Formula & Space group & Case & Theory & Remark & Result \\
\hline
monoclinic tungsten monoboride (WB) & C2/c, No. 15 & Pb$_\text{W}$ center, site fraction 1/14 & r2SCAN & - & substitution energy 7.38 eV \\
monoclinic YSc$_3$Al$_4$N$_8$ & Cm, No. 8 & P$_\text{N}$ center (site 5 of 8), 3.12% P substitution & HSE06 & - & lattice constant a 9.728 Å; lattice constant c 8.506 Å; mean distance from the doped site to its 6 nearest neighbours 2.433 Å \\
Mg$_2$CuNiGe$_2$ & - & (010)-oriented film, thickness ≈ 12 Å, indexed as {001} in the underlying tetragonal cell, Zn substituted for the outermost Mg & r2SCAN & - & work function 4.44 eV \\
orthorhombic Sr$_2$LaMg$_3$Pd$_6$Hg$_3$ & F222, No. 22 & - & r2SCAN & - & volume 22.0 Å³/atom \\
tetragonal NbNiAl$_2$ & P4/mmm, No. 123 & Si$_\text{Al}$ center, site fraction 1/16 & LDA & - & density of states within about 0.4 eV of the Fermi level 0.402 states/eV per atom \\
hexagonal Ca$_2$Ag & P$\bar{6}$2m, No. 189 & (10$\bar{1}$0)-oriented surface, film thickness 7.1 Å & r2SCAN & doubtful & density of states within about 0.2 eV of the Fermi level 0.863 states/eV per atom \\
orthorhombic IrCuAl$_2$ & Cmme, No. 67 & neutral Al$_\text{Ir}$ center, 32-atom supercell & r2SCAN & - & density of states within about 0.4 eV of the Fermi level 0.228 states/eV per atom \\
MgAl2B6 & - & (10-10) film, about 14 Å thick ({11-20} on the underlying hexagonal axes), with Sn for the outermost Al & LDA & - & density of states within about 0.2 eV of the Fermi level 0.169 states/eV per atom \\
K2HfNbO6 & Fm-3m & - & LDA & - & density of states within about 0.4 eV of the Fermi level 0.459 states/eV per atom \\
MnRu3Ga2 & P2/m & - & r2SCAN & - & density of states within about 0.4 eV of the Fermi level 0.630 states/eV per atom; spin polarisation near the Fermi level 28.88 %; largest spin moment on one atom 3.383 μB \\
CdHg3Se4 & I-42m & - & PET-OMat-S (machine-learned potential) & - & volume 30.6 Å³/atom \\
monoclinic FeCr$_2$Se$_4$ & C2/m, No. 12 & - & mBEEF & - & net magnetic moment 1.14 μB/atom \\
tetragonal FePdP & P4/nmm, No. 129 & - & r2SCAN & - & density of states within about 0.2 eV of the Fermi level 0.828 states/eV per atom \\
orthorhombic EuCoO$_3$ & - & (100)-oriented surface, film thickness 10.6 Å & HSE06 & doubtful & computed band gap 2.11 eV \\
tetragonal TiNb$_{14}$Al & P4/mmm, No. 123 & neutral V$_\text{Nb}$ center (site 4 of 5), 32-atom cell, chemical potentials of the pure elements & r²SCAN+SOC & doubtful: it includes the strain energy of another functional's geometry & formation energy 2.03 eV \\
rhombohedral HfNb$_2$WC$_3$ & R3m, No. 160 & Zr$_\text{Nb}$ center (3-fold site), site fraction 1/14 & r2SCAN & - & density of states within about 0.4 eV of the Fermi level 0.355 states/eV per atom \\